{"compound": "amorphous Al2O3 on amorphous InGaZn4O7", "system": "O vacancy with added 2 H (charge +2; 1.2 Å into the amorphous Al2O3 from the interface; nearest its centre are H at 1.5 Å, Al at 1.9 Å and O at 2.0 Å) in a stack", "method": "PBEsol on HSE06 geometries", "remark": "atoms' shifts narrowly missed their lab check; one small model of the interface; includes a wider rearrangement of the stack", "defect-induced initial-state Al 2p CLS of a single atom at 3.3 Å from the centre of the defect [eV]": 0.33, "initial-state O 1s core-level shift (CLS) in binding energy due to the defect for a single atom at 3.5 Å from its centre (lower in value of 2 inequivalent sites there) [eV]": 0.59, "defect-induced O 1s core-level binding energy shift (initial-state approximation, single atom at 3.5 Å from the defect centre, higher-valued of 2 groups there) [eV]": 0.81, "defect-induced initial-state O 1s CLS of a single atom at 4.0 Å from the centre of the defect [eV]": 0.79, "defect-induced initial-state O 1s CLS of a single atom at 4.2 Å from the centre of the defect [eV]": 0.21, "defect-induced initial-state Al 2p CLS of a single atom at 4.4 Å from the centre of the defect [eV]": 0.50}